We ran DFT-r2SCAN on HfTiF6 (Fm-3m) and found that its spin polarisation in the vicinity of the Fermi level is 100 %.
When Al substituting for Ge (next to 6 Fe and 3 Ta) in TaFeGe (P-62m) (16.7% Al) is calculated with HSEsol, the spin polarisation in the vicinity of the Fermi level is 5.69 % and the largest local magnetic moment (spin contribution) is 2.812 μ_B.
We ran DFT-PBEsol on Zn substituting for Fe in C15 YbFe2 (Fd-3m) (1 in 16) (remark: 4f moments left out) and found that its spin polarisation in the vicinity of the Fermi level is -30.25 % and its largest local magnetic moment (spin contribution) is 1.838 μ_B.
We ran DFT-r2SCAN on Fe4CoPt2Ni(110) (P4mm) (t_film = 5.7 Å) (remark: doubtful) and found that its spin polarisation in the vicinity of the Fermi level is -43.77 %.